Calculated properties

BiNi₂ScO₆ in No. 146; r²SCAN+U; largest atomic moment 1.70 μB; lead of parallel spins over the best other order -2 meV per magnetic atom
Ni₂SiTe₄ in No. 12; r²SCAN+rVV10; largest atomic moment 0.54 μB; magnetisation 0.00 T; size of the spin polarisation at Fermi level 0.00 %; lead of parallel spins over the best other order -9 meV per magnetic atom
ScVRh₂ in No. 225; DFT-r2SCAN; largest atomic moment 1.80 μB; magnetisation 0.00 T; size of the spin polarisation at Fermi level 0.00 %; lead of parallel spins over the best other order -32 meV per magnetic atom
Ti₂GeO₃ in No. 44; r²SCAN+U; largest atomic moment 0.67 μB; magnetisation 0.00 T; size of the spin polarisation at Fermi level 0.00 %
TiV₂C in No. 129; DFT-r2SCAN; largest atomic moment 0.98 μB; magnetisation 0.00 T; size of the spin polarisation at Fermi level 0.00 %; lead of parallel spins over the best other order -63 meV per magnetic atom
TaCo₃CuAs₄ in No. 6; r²SCAN+rVV10 (remark: the magnetic order is undecided); largest atomic moment 0.44 μB; magnetisation 0.06 T; size of the spin polarisation at Fermi level 20 %; lead of parallel spins over the best other order 0.0 meV per magnetic atom
Mg₄NiO₅ in No. 87; DFT-r2SCAN; largest atomic moment 1.61 μB; magnetisation 0.00 T; lead of parallel spins over the best other order -72 meV per magnetic atom
Mg2Cr5C3 in R-3m; DFT-r2SCAN (remark: the magnetic order is undecided); largest atomic moment 2.02 μB; magnetisation 0.18 T; size of the spin polarisation at Fermi level 4 %; lead of parallel spins over the best other order -61 meV per magnetic atom
Ba2TaO5 in P21; DFT-r2SCAN (remark: the magnetic order is undecided); largest atomic moment 0.33 μB; magnetisation 0.02 T; lead of parallel spins over the best other order 0.0 meV per magnetic atom
OsV₂O₆ in No. 113; DFT-r2SCAN; largest atomic moment 1.01 μB; magnetisation 0.26 T; size of the spin polarisation at Fermi level 79 %; lead of parallel spins over the best other order -75 meV per magnetic atom
Ba₂RuNbO₆ in No. 221; DFT-r2SCAN; largest atomic moment 0.97 μB; magnetisation 0.09 T; size of the spin polarisation at Fermi level 100 %; lead of parallel spins over the best other order 23 meV per magnetic atom
VCu in No. 123; DFT-r2SCAN; largest atomic moment 1.37 μB; magnetisation 0.00 T; size of the spin polarisation at Fermi level 0.00 %; lead of parallel spins over the best other order -46.2 meV per magnetic atom
Mn2Pd in Cmmm; DFT-r2SCAN; largest atomic moment 4.03 μB; magnetisation 0.00 T; size of the spin polarisation at Fermi level 0.00 %; lead of parallel spins over the best other order -159 meV per magnetic atom
Rb₃PdO₂ in No. 92; DFT-r2SCAN (remark: the magnetic order is undecided); largest atomic moment 0.46 μB; magnetisation 0.08 T; lead of parallel spins over the best other order 0.0 meV per magnetic atom
Cr3Ru13Si16 in R3; DFT-r2SCAN; largest atomic moment 2.06 μB; magnetisation 0.17 T; size of the spin polarisation at Fermi level 70 %; lead of parallel spins over the best other order 5 meV per magnetic atom
barium monoferrite (BaFe₂S₄); DFT-r2SCAN; largest atomic moment 3.16 μB; magnetisation 0.00 T